DFT results

1. C1 Ca1 Co1 [P21/c]: r2SCAN average QTAIM atomic volume of Ca 13.5 Å3, average QTAIM atomic volume of Co 15.2 Å3, average QTAIM atomic volume of C 14.2 Å3
2. Fe2 O14 P4 Ra1 [P-1]: r2SCAN+U formation energy relative to the convex hull 0.0 meV/atom, mass per unit volume 3.92 g cm⁻³, SOC-corrected formation energy -2.491 eV atom⁻¹